Relaxed structures from a DFT study of S at the Σ11 (113)[1-10] symmetric tilt grain boundary in bcc Mo

They can include metastable forms and reference structures, such as a clean host or a free molecule. Learned potentials proposed many of the starting structures, and made any amorphous part.

A bicrystal and its third vector (Mo56S), relaxed in r2SCAN:
57
Lattice="4.4559 0 -0.0003 -2.2279 7.3892 -0.0042 -0.002 -0.0161 27.4801" pbc="T T T"
Mo -1.113 4.389 0.216
Mo -1.113 7.166 0.166
Mo 3.342 1.747 0.439
Mo 1.114 6.417 1.477
Mo 1.114 3.71 1.679
Mo 1.114 1.122 2.294
Mo -1.114 5.711 2.761
Mo 3.342 3.071 3.104
Mo 3.342 0.397 3.67
Mo 1.114 5.045 4.163
Mo 1.114 2.404 4.586
Mo -1.114 7.091 5.085
Mo -1.114 4.402 5.558
Mo 3.342 1.736 6.02
Mo 1.114 6.425 6.502
Mo 1.114 3.736 6.986
Mo 1.114 1.049 7.454
Mo -1.114 5.742 7.948
Mo 3.342 3.06 8.401
Mo 3.342 0.389 8.874
Mo 1.114 5.071 9.371
Mo 1.114 2.41 9.827
Mo -1.114 7.1 10.29
Mo -1.113 4.416 10.848
Mo 3.342 1.768 11.242
Mo 1.115 6.445 11.613
Mo 1.114 3.699 12.295
Mo 1.114 1.085 12.595
Mo -1.112 5.756 13.207
Mo 3.342 0.364 13.937
Mo 3.34 2.897 13.928
S 1.116 5.329 14.017
Mo 1.112 0.96 15.298
Mo 1.111 3.571 15.623
Mo 1.111 6.309 16.254
Mo 3.339 1.629 16.627
Mo -1.117 4.263 17.026
Mo -1.117 6.96 17.559
Mo 1.111 2.276 18.047
Mo 1.111 4.953 18.501
Mo 3.339 0.276 19.013
Mo 3.339 2.957 19.451
Mo -1.117 5.622 19.918
Mo 1.111 0.928 20.388
Mo 1.111 3.621 20.877
Mo 1.111 6.304 21.37
Mo 3.339 1.619 21.857
Mo -1.117 4.276 22.301
Mo -1.117 6.954 22.767
Mo 1.111 2.285 23.268
Mo 1.111 4.906 23.721
Mo 3.339 0.28 24.169
Mo 3.339 2.95 24.814
Mo -1.117 5.592 25.102
Mo 1.111 1.015 25.517
Mo 1.111 3.597 26.233
Mo 1.111 6.338 26.372
